ωB97M-V//ωB97X-D3(BJ) run on gas-phase dissociative ionization e⁻ + SnMeCl → SnMe + Cl⁺ + 2 e⁻ (remark: not checked against measurements) finished: thermochemical threshold at 0 K = 16.98 eV
CCSD(T)//ωB97X-D3(BJ) run on the gas-phase dissociative ionization e⁻ + C2H5Cl → CH2ClCH2⁺ (rearranged) + H + 2 e⁻, parent molecule: chloroethane finished: thermochemical threshold at 0 K = 11.98 eV
ωB97M-V//ωB97X-D3(BJ) run on the gas-phase dissociative electron attachment e⁻ + Y(OMe)3 → Y(OMe)2 + OCH3⁻ (remark: not checked against measurements) finished: thermochemical threshold at 0 K = 3.29 eV
B2GP-PLYP-D3(BJ)//ωB97X-D3(BJ) run on gas-phase dissociative ionization e⁻ + GeH2(NMe3) → GeH2 + NMe3⁺ + 2 e⁻ (remark: not checked against measurements) finished: thermochemical threshold at 0 K = 8.96 eV
B2GP-PLYP-D3(BJ)//ωB97X-D3(BJ) run on gas-phase electron-impact dissociative ionization As(SiH₃)₃ + e⁻ → As(SiH₃)₂⁺ (rearranged) + SiH₃ + 2e⁻ (remark: not checked against measurements) finished: thermochemical threshold at 0 K = 10.79 eV
r2SCAN-D4//ωB97X-D3(BJ) run on Cl-loss channel forming VO⁻ in DEA to gaseous VOCl (remark: not checked against measurements) finished: thermochemical threshold at 0 K = 3.42 eV
CCSD(T)//ωB97X-D3(BJ) run on the gas-phase dissociative ionization e⁻ + tBuNHNH2 → CH3C(CH2)(CH3)NHNH2⁺ (rearranged) + H + 2 e⁻, parent molecule: tert-butylhydrazine finished: thermochemical threshold at 0 K = 9.10 eV
B2GP-PLYP-D3(BJ)//ωB97X-D3(BJ) run on gas-phase dissociative electron attachment e⁻ + InH2(OMe) → InH(OMe)⁻ + H (remark: not checked against measurements) finished: thermochemical threshold at 0 K = 1.05 eV
B2GP-PLYP-D3(BJ)//ωB97X-D3(BJ) run on gas-phase dissociative electron attachment e⁻ + AlH2(NEt2) → AlH2 + NEt2⁻ (remark: not checked against measurements) finished: thermochemical threshold at 0 K = 3.36 eV
ωB97M-V//ωB97X-D3(BJ) run on gas-phase ion-pair formation e⁻ + SnCl(OEt) → Sn(OEt)⁺ + Cl⁻ + e⁻ (remark: not checked against measurements) finished: thermochemical threshold at 0 K = 6.95 eV
PBE0-D3(BJ)//ωB97X-D3(BJ) run on F-loss channel forming WF₄⁻ in DEA to gaseous WF₅ (remark: not checked against measurements) finished: thermochemical threshold at 0 K = 2.71 eV
PBE0-D3(BJ)//ωB97X-D3(BJ) run on the gas-phase dissociative ionization e⁻ + NiCl2(SMe2) → NiCl(SMe2)⁺ + Cl + 2 e⁻ (remark: not checked against measurements) finished: thermochemical threshold at 0 K = 10.91 eV
PBE0-D3(BJ)//ωB97X-D3(BJ) run on the gas-phase dissociative ionization e⁻ + Mo(CF3)F5 → Mo(CF3)F4⁺ (rearranged) + F + 2 e⁻ (remark: not checked against measurements) finished: thermochemical threshold at 0 K = 12.53 eV
B2GP-PLYP-D3(BJ)//ωB97X-D3(BJ) run on OH⁺ + BO + 2e⁻ fragmentation channel of gas-phase BO(OH) under electron impact (remark: not checked against measurements) finished: thermochemical threshold at 0 K = 19.02 eV
ωB97M-V//ωB97X-D3(BJ) run on SrI + I⁻ channel of DEA to gaseous SrI₂ (remark: not checked against measurements) finished: thermochemical threshold at 0 K = 0.76 eV
PBE0-D3(BJ)//ωB97X-D3(BJ) run on CHCl⁺ + O + 2e⁻ channel in electron ionization of gaseous HCOCl (remark: not checked against measurements) finished: thermochemical threshold at 0 K = 16.83 eV